Computed values

crystal	symmetry	case	functional	remark	result
CuAlF6	R-3	neutral Al vacancy, 32-atom cell	r²SCAN	-	net spin moment of the cell 5 μB; largest spin moment on one atom 1.207 μB; median energy of the optical transitions 1.924 eV
Ni₅Sn(100) slab	Cmmm, No. 65	thickness t = 5.5 Å	BEEF-vdW	-	density of states within about 0.2 eV of the Fermi level 1.418 states/eV per atom; spin polarisation near the Fermi level -54.05 %; largest spin moment on one atom 0.418 μB
RuIr₂NiAl₄(110) slab	P4mm, No. 99	thickness t = 6.3 Å	HSE06	-	density of states within about 0.2 eV of the Fermi level 0.346 states/eV per atom
NaNbO₃ (sodium niobate)	R3c, No. 161	Pb replacing Na, site fraction 1/8	GGA-PBEsol	-	lattice constant a 5.537 Å; lattice constant c 13.64 Å; mean distance from the doped site to its 6 nearest neighbours 2.641 Å; change in volume per atom 1.219 %
V₂NbTa₂C₅	R3m, No. 160	neutral Nb antisite on the Ta site (site 2 of 2), 40 atoms per supercell	r²SCAN	-	mean outward shift of the defect site's first shell of neighbours 0.015 Å; largest shift of a host atom 0.026 Å
Co₂Ge (dicobalt germanide)	P4/nmm, No. 129	neutral Ge antisite on the Co site (9-fold site), Co-rich limit, 24-atom supercell	GGA-PBEsol	-	formation energy 0.79 eV
Ta₁₃Cr₃	Amm2, No. 38	neutral vacancy on the Cr sublattice (14-fold site), 32 atoms per supercell	HSE06	-	density of states within about 0.4 eV of the Fermi level 0.892 states/eV per atom
CaVB₄	P6/mmm, No. 191	-	GGA-PBEsol	-	formation energy -0.51 eV/atom
Pb₃CdSeTe₃	Pmmm, No. 47	neutral Pb antisite on the Te site (site 1 of 2), 32 atoms per supercell	B1WC	doubtful	net spin moment of the cell 2 μB
ordered In₀.₇₅Ga₀.₂₅Se	Pm3̄m, No. 221	-	rSCAN	doubtful: it includes the strain energy of another functional's geometry	formation energy -0.50 eV/atom
Ag₃PSe₄	Pmn2₁, No. 31	Au replacing Ag (site 1 of 2), 8.33% Au doping	GGA-PBEsol	-	calculated widest gap near the Fermi level 0.294 eV; calculated gap between filled and empty levels 0.294 eV
SnGeSeTe	R3m, No. 160	-	LAK	-	electron effective mass 0.22 m_e
CaVAs2O8	C2/m	(100) surface, 8.0 Å film	HSE06	-	ionization potential 7.93 eV
Ir₂PtGe₄	C2/m, No. 12	-	SOGGA	-	density of states within about 0.2 eV of the Fermi level 0.276 states/eV per atom
CaF2-type cobalt disilicide	-	Na replacing Si, site fraction 1/16	optB88-vdW	-	density of states within about 0.4 eV of the Fermi level 0.454 states/eV per atom
WGe₂ (tungsten digermanide)	I4/mmm, No. 139	As replacing Ge, site fraction 1/18	GGA-PBEsol	-	substitution energy 0.25 eV
Zr5Pb3S	P63/mcm	Se substituting for S, 1 in 4	GGA-PBEsol	-	substitution energy 0.90 eV
PdCo₇Si₂Ge₂	Pm, No. 6	-	GGA-PBEsol	-	density of states within about 0.4 eV of the Fermi level 0.956 states/eV per atom; spin polarisation near the Fermi level -16.61 %; largest spin moment on one atom 0.580 μB
LuHOSe	P21/m	(100) surface, 10.1 Å film	r²SCAN	-	calculated smallest direct gap 3.168 eV
Ta₅Rh	P4/mmm, No. 123	-	AM05	-	density of states within about 0.4 eV of the Fermi level 0.832 states/eV per atom
Nb2TiVO8	Imm2	-	r²SCAN	-	density of states within about 0.4 eV of the Fermi level 0.337 states/eV per atom; spin polarisation near the Fermi level 70.00 %; largest spin moment on one atom 1.869 μB
RhIr₂Te₆	C2/m, No. 12	Bi replacing Te (next to 3 Ir), 8.33% Bi doping	GGA-PBEsol	-	density of states within about 0.4 eV of the Fermi level 0.372 states/eV per atom
Ga₅Sb₂AsSe₃	Pmm2, No. 25	-	HSE06	-	shear modulus (Hill average) 23.73 GPa; Young's modulus (Hill average) 59.29 GPa; energy of mixing from Ga5As3Se3 and Ga5Sb3Se3 in the Pmm2 structure 9.432 meV/atom; Poisson's ratio (Hill average) 0.249; longitudinal speed of sound in a polycrystal 3.758 km/s; transverse speed of sound in a polycrystal 2.172 km/s
LiPd₂	Fd3̄m, No. 227	neutral Pd antisite on the Li site, 24 atoms per supercell	LDA	-	density of states within about 0.4 eV of the Fermi level 0.637 states/eV per atom
LaRuSn	C2/m, No. 12	neutral vacancy on the Ru sublattice, 36 atoms per supercell	r²SCAN	-	mean outward shift of the defect site's first shell of neighbours -0.013 Å; largest shift of a host atom 0.111 Å
lithium niobite (LiNbO₂)	-	Sb replacing Nb, site fraction 1/8	LDA	doubtful: it includes the strain energy of another functional's geometry	substitution energy 6.03 eV
Ru₂CoNi	R3̄m, No. 166	-	HSE06	-	magnetic moment 1.32 μB/atom
CuAsO2	C2	-	GGA-PBEsol	-	bulk modulus 42 GPa
Mg₃CdZn₂S₆	R3m, No. 160	neutral vacancy on the Zn sublattice (site 1 of 2), 48-atom supercell, referenced to the pure elements	HSE06	doubtful: it includes the strain energy of another functional's geometry	formation energy 4.96 eV
TiPd₅Sb	P4/mmm, No. 123	Cd replacing Sb, site fraction 1/4	r²SCAN	-	substitution energy -0.10 eV
Zr₃S₅Te	R3, No. 146	-	rev-vdW-DF2	-	volume 24.2 Å³/atom
AgBS₂	-	thin film exposing the (100) face, ~13 Å thick, indexed on the ordered crystal's axes, outermost S replaced by O	r²SCAN	-	electron affinity 4.13 eV